Simulation summary

bixbyite In2O3 [Ia-3], Os on In's site, charge +3, spin 1, on the In site with 6 O at a mean 2.19 Å, about C2 symmetry, nucleus: In with 6 O at 2.10 to 2.38 Å, 3.92 Å from the atom with the most spin, mean of 2 alike by DD-PBE0 on HSE06 geometries (remark: the isotropic part lacks core polarization) -> isotropic hyperfine coupling constant a_iso for ¹¹⁵In 6.10 MHz, b(¹¹⁵In) (A∥ = a + 2b) 0.42 MHz